First-principles data

With r2SCAN+rVV10, we obtain for ordered GaSb0.25As0.75 (space group P-43m) a volume of 23.9 Å³ per atom. Calculations on Ag3V4O12 (space group P1) with r²SCAN yield a volume of 12.8 Å³ per atom. With r2SCAN+rVV10, we obtain for ordered In0.5Ga0.5As0.5P0.5 (space group Pmm2) a volume of 23.9 Å³ per atom. Calculations on TmOBr (space group P4/nmm) with HSE06+D3 yield a volume of 18.7 Å³ per atom.